tetragonal BiBrO in P4/nmm, temperature: 300, carriers: electrons, doping: 19 by AMSET in r2SCAN with spin-orbit coupling → electron mobility at room temperature (AMSET) 28 cm2/V·s, AMSET thermopower at n = 10¹⁹ cm⁻³ and T = 300 K -201 μV/K, AMSET power factor at room temperature and optimal electron doping 5.9 μW/(cm K²)